First-principles data

SbGaSe<sub>2</sub>Te (No. 160) | PET-MAD-S 1.6 (machine-learned potential) (remark: doubtful: it includes the strain energy of another functional's geometry) | ΔH<sub>f</sub>: -0.32 eV/atom
HgMgC2O6 (R-3) | revPBE (remark: doubtful: it includes the strain energy of another functional's geometry) | ΔH<sub>f</sub>: -1.45 eV/atom
Fe<sub>12</sub>Pr<sub>2</sub>P<sub>7</sub> (No. 174) | PBE | ΔH<sub>f</sub>: -0.66 eV/atom
WNbS<sub>3</sub>Te (No. 156) | r2SCAN (remark: doubtful: it includes the strain energy of another functional's geometry) | ΔH<sub>f</sub>: -0.83 eV/atom
Mn<sub>9</sub>BaGe<sub>4</sub> (No. 140) | PBE | ΔH<sub>f</sub>: -0.07 eV/atom
InLaSb (No. 109) | revPBE | ΔH<sub>f</sub>: -0.58 eV/atom
ZnSnN2 (Pm) | PET-OMAD-S (machine-learned potential) | ΔH<sub>f</sub>: 0.01 eV/atom
AlPN<sub>2</sub> (No. 12) | SevenNet-0 (machine-learned potential) (remark: doubtful: it includes the strain energy of another functional's geometry) | ΔH<sub>f</sub>: -0.49 eV/atom
Cs2RbGdCl6 (Fm-3m) | PBE+U | ΔH<sub>f</sub>: -2.53 eV/atom
C15 CaAl2 (Fd-3m) | PBEsol (remark: doubtful: it includes the strain energy of another functional's geometry) | ΔH<sub>f</sub>: -0.34 eV/atom [expt.: formation enthalpy = -100 kJ/mol]
Ti<sub>2</sub>ZrHfSi<sub>4</sub> (No. 25) | MS2 (remark: doubtful: it includes the strain energy of another functional's geometry) | ΔH<sub>f</sub>: -0.44 eV/atom
InCuCs<sub>2</sub>I<sub>6</sub> (No. 225) | PBEsol (remark: doubtful: it includes the strain energy of another functional's geometry) | ΔH<sub>f</sub>: -1.01 eV/atom
GeScSbSe<sub>4</sub> (No. 160) | PBE+D3(BJ) | ΔH<sub>f</sub>: -0.47 eV/atom
Al<sub>2</sub>In<sub>5</sub>P<sub>2</sub>As<sub>5</sub> (No. 160) | LDA | ΔH<sub>f</sub>: -0.28 eV/atom
GaNi<sub>2</sub>Tb<sub>2</sub>Tm<sub>4</sub> (No. 71) | PBE | ΔH<sub>f</sub>: -0.38 eV/atom
SnCs<sub>2</sub>Br<sub>3</sub>I<sub>3</sub> (No. 42) | PET-OMat-S (machine-learned potential) | ΔH<sub>f</sub>: -1.23 eV/atom
TiPbO<sub>2</sub>Se (No. 123) | LDA | ΔH<sub>f</sub>: -1.82 eV/atom
AlCuCoIr (No. 216) | PBE | ΔH<sub>f</sub>: -0.26 eV/atom
MoWO<sub>6</sub> (No. 99) | PBE | ΔH<sub>f</sub>: -2.03 eV/atom
CuAu-I ordered GaInAs<sub>2</sub> (No. 115) | LDA (remark: doubtful: it includes the strain energy of another functional's geometry) | ΔH<sub>f</sub>: -0.21 eV/atom
germanium(IV) oxide (GeO<sub>2</sub>) (No. 137) | r2SCAN+rVV10 (remark: doubtful: it includes the strain energy of another functional's geometry) | ΔH<sub>f</sub>: -1.68 eV/atom [expt.: GeO2 (phase not stated): formation enthalpy = -580 kJ/mol (298 K)]
Mo<sub>4</sub>O<sub>5</sub> (No. 87) | r2SCAN+rVV10 (remark: doubtful: it includes the strain energy of another functional's geometry) | ΔH<sub>f</sub>: -1.19 eV/atom
CuCoFe<sub>2</sub>Er<sub>2</sub> (No. 38) | PBE | ΔH<sub>f</sub>: -0.14 eV/atom
NbAlCa<sub>2</sub>S<sub>6</sub> (No. 146) | PET-OMat-S (machine-learned potential) | ΔH<sub>f</sub>: -1.35 eV/atom
CuTa<sub>2</sub> (No. 123) | PW91 | ΔH<sub>f</sub>: 0.70 eV/atom
CuAu-ordered Ga<sub>2</sub>AsSb | PBEsol | ΔH<sub>f</sub>: -0.19 eV/atom
Ba<sub>2</sub>Ge<sub>2</sub>Se<sub>3</sub>Te<sub>3</sub> (No. 8) | PET-OMat-S (machine-learned potential) | ΔH<sub>f</sub>: -0.74 eV/atom
NbMoO5 (I4mm) | r2SCAN | ΔH<sub>f</sub>: -2.34 eV/atom
Ga<sub>3</sub>In<sub>2</sub>N<sub>5</sub> (No. 5) | PBE+D3 | ΔH<sub>f</sub>: -0.40 eV/atom
CoIn2 (C2/c) | PW91 (remark: doubtful: it includes the strain energy of another functional's geometry) | ΔH<sub>f</sub>: 0.03 eV/atom
PbHg3SeTe3 (P4/mmm) | PBEsol | ΔH<sub>f</sub>: -0.12 eV/atom
K<sub>4</sub>AsF (No. 166) | PBE | ΔH<sub>f</sub>: -1.10 eV/atom